Simulation summary

monoclinic Sn₂RbKS₂O (C2/m) by MACE-MPA-0 (machine-learned potential) (remark: doubtful: it relaxed to a cell whose proportions differ from the given one's by over 8%) -> transverse acoustic velocity v_T in polycrystalline form 1.605 km s⁻¹, Debye temperature from elastic constants 167.2 K
monoclinic CdCu₂GeSSe₃ (Cm), (010) surface, film 12.0 angstroms in thickness by PBEsol -> VBM depth below vacuum 5.31 eV
orthorhombic Sn₃Cu₄Au (Pmm2), neutral antisite Sn on the Au sublattice, cell size N_atoms = 32 by PBEsol -> electronic density of states near the Fermi level (within about 0.4 eV) 0.348 states/eV per atom
tetragonal AlPdRhZr (I4̄m2) by PBEsol (remark: doubtful: the average over energy may be far from the value at the Fermi level itself, and can even change the other way) -> electronic density of states near the Fermi level (within about 0.4 eV) 0.555 states/eV per atom
orthorhombic ZnAg₂F₅ (Cmcm), (001) surface, film 5.3 angstroms in thickness by HISS -> E_vac − E_F 7.63 eV
Sc6InAl5 (C2/m), Si substituting for Al (site 3 of 3), 1 in 10 by EV93 -> electronic density of states near the Fermi level (within about 0.4 eV) 0.634 states/eV per atom
tetragonal Al₂Cu₉Ge (P4/mmm), neutral O at an interstitial site, 48-atom supercell, referenced to the pure elements by LDA (remark: doubtful: it includes the strain energy of another functional's geometry) -> defect formation energy -1.48 eV
monoclinic La₂NSeF (C2/m), (110) surface, film 11.4 angstroms in thickness by HISS -> electron affinity 2.06 eV